## Si: the Si(001) surface with 1 B and 2 Si added, structure 954c66
PBEsol results
energy from the start: -2.32 eV

## GaN: GaN with 2 C and 1 Si added, and 1 Ga and 1 N removed, in charge state +2, structure 7f46d6
PBEsol results
energy from the start: -0.68 eV

## HfO2: monoclinic HfO2 with 1 N and 1 O added, in charge state −1, structure 13cdaf
PBEsol results
energy from the start: -0.22 eV

## MgO: MgO with 2 B and 1 C added, and 1 Mg removed, in charge state −2, structure ec7ca0
PBEsol results
energy from the start: -1.58 eV

## GaAs: GaAs with 1 Te added and 3 As removed, in charge state −1, structure af545b
r2SCAN results
energy from the start: -1.93 eV

## InSe: monolayer InSe with 2 O and 1 H added, and 1 In and 1 Se removed, structure fe48e6
PBEsol results
energy from the start: -0.37 eV

## TiN: the TiN(001) surface with 3 O added, structure b79c35
PBEsol results
energy from the start: -1.20 eV

## Al2O3: α-Al2O3 with 1 C, 1 N and 1 H added, and 1 Al removed, in charge state −1, structure 17f2a9
PBEsol results
energy from the start: -0.78 eV

## BN: monolayer hexagonal BN with 3 Si added, structure f73345
PBEsol results
energy from the start: 1.27 eV

## AlN: AlN with 2 O added and 3 N removed, in charge state +2, structure 3e6a74
PBEsol results
energy from the start: -0.29 eV

## Ge: germanium with 2 N and 1 Si added, in charge state +2, structure f9b26f
PBEsol results
energy from the start: -0.98 eV

## SiC: 4H-SiC with 2 C and 3 O added, in charge state −1, structure 12392a
PBEsol results
energy from the start: 1.22 eV

## SiO2: α-quartz with 1 O and 1 P added, and 1 Si removed, in charge state +1, structure c0f9a0
PBEsol results
energy from the start: 1.07 eV

## In2O3: In2O3 with 1 Ga, 1 O and 1 H added, and 1 In removed, in charge state +1, structure 5a73bb
r2SCAN results
energy from the start: -0.37 eV